Computed values

We ran r2SCAN on L21 TiMnRh2 and found that its volume-normalized absorption cross section of a small nanosphere in water (400–700 nm) is 9.3 μm²/μm³ and its volume-normalized absorption cross section of a small nanosphere in water (700–1350 nm) is 4.0 μm²/μm³.

We ran r2SCAN on Sr2AuGa3Al4 [P-4m2] and found that its volume-normalized absorption cross section of a small nanosphere in water (400–700 nm) is 11 μm²/μm³ and its volume-normalized absorption cross section of a small nanosphere in water (700–1350 nm) is 5.8 μm²/μm³.

When U2Co2Al [P4/mbm] is calculated with r2SCAN, the volume-normalized absorption cross section of a small nanosphere in water (400–700 nm) is 11 μm²/μm³ and the volume-normalized absorption cross section of a small nanosphere in water (700–1350 nm) is 3.5 μm²/μm³.

When Ti2Ta2Mo [C2/m] is calculated with r2SCAN, the volume-normalized absorption cross section of a small nanosphere in water (400–700 nm) is 13 μm²/μm³ and the volume-normalized absorption cross section of a small nanosphere in water (700–1350 nm) is 4.5 μm²/μm³.

We ran r2SCAN on Mg8Ag6In [R-3] and found that its volume-normalized absorption cross section of a small nanosphere in water (400–700 nm) is 19 μm²/μm³ and its volume-normalized absorption cross section of a small nanosphere in water (700–1350 nm) is 3.7 μm²/μm³.

When ZrS (zirconium monosulfide) [P4/nmm] is calculated with r2SCAN, the volume-normalized absorption cross section of a small nanosphere in water (400–700 nm) is 26 μm²/μm³ and the volume-normalized absorption cross section of a small nanosphere in water (700–1350 nm) is 4.5 μm²/μm³.

When SrZn2SnGe [I4mm] is calculated with r2SCAN, the volume-normalized absorption cross section of a small nanosphere in water (400–700 nm) is 10 μm²/μm³ and the volume-normalized absorption cross section of a small nanosphere in water (700–1350 nm) is 4.7 μm²/μm³.

When TaNb6W [Amm2] is calculated with r2SCAN, the volume-normalized absorption cross section of a small nanosphere in water (400–700 nm) is 13 μm²/μm³ and the volume-normalized absorption cross section of a small nanosphere in water (700–1350 nm) is 4.9 μm²/μm³.

When MgPt5Te [P4/mmm] is calculated with r2SCAN, the volume-normalized absorption cross section of a small nanosphere in water (400–700 nm) is 13 μm²/μm³ and the volume-normalized absorption cross section of a small nanosphere in water (700–1350 nm) is 2.1 μm²/μm³.

We ran r2SCAN on Na2Ag3Zn [R-3m] and found that its volume-normalized absorption cross section of a small nanosphere in water (400–700 nm) is 27 μm²/μm³ and its volume-normalized absorption cross section of a small nanosphere in water (700–1350 nm) is 2.3 μm²/μm³.

We ran r2SCAN on Hf2Pd3Au [P4mm] and found that its volume-normalized absorption cross section of a small nanosphere in water (400–700 nm) is 9.9 μm²/μm³ and its volume-normalized absorption cross section of a small nanosphere in water (700–1350 nm) is 9.7 μm²/μm³.

When KEuGeS4 [P21] is calculated with r2SCAN+rVV10, the volume-normalized absorption cross section of a small nanosphere in water (400–700 nm) is 1.3 μm²/μm³ and the volume-normalized absorption cross section of a small nanosphere in water (700–1350 nm) is 4.6 μm²/μm³.